First-principles data

Q: What does HSE06 give for orthorhombic GdTiO$_3$ (Pnma)?
A: The theoretical direct band gap is 2.00 eV.

Task: estimate the r²SCAN+rVV10 result for tetragonal ordered SrPbTe$_{0.5}$Se$_{1.5}$(001) surface (I4/mmm) (remark: may be polar).
Answer: γ$_{surf}$ 0.4 J/m2

Task: estimate the HSE06 result for cubic In$_6$RuSi$_2$O$_8$ (Fm$\bar{3}$m).
Answer: theoretical bandgap energy 1.0 eV

Task: estimate the r2SCAN result for hexagonal KCu$_3$Zr$_2$O$_6$(11$\bar{2}$0) surface (P6$_3$/mcm).
Answer: γ$_{surf}$ 0.7 J/m2

Q: What does r²SCAN+rVV10 give for monoclinic GeSeS (P2$_1$/c)?
A: The formation energy is -0.3 eV per atom.

Q: What does r²SCAN+rVV10 give for monoclinic GdSb$_8$(BF$_3$)$_2$(BF$_4$)$_5$F$_{38}$(110) surface (Cm) (remark: perhaps lowered by a distortion)?
A: The γ$_{surf}$ is 0.2 J/m2.

Q: What does HSEsol give for trigonal Ca$_2$AcPI$_4$ (P3m1)?
A: The cell volume per atom is 38 Å³ per atom.

Task: estimate the r2SCAN result for triclinic La$_7$Cu$_8$RhO$_{16}$ (P$\bar{1}$).
Answer: cell volume per atom 17 Å³ per atom